Task: estimate the PET-OMat-S+D3(BJ) (machine-learned potential) result for MgLu2O4 (Fd-3m, #227) (remark: without LO-TO splitting).
Answer: highest optical phonon frequency at Γ 580 1/cm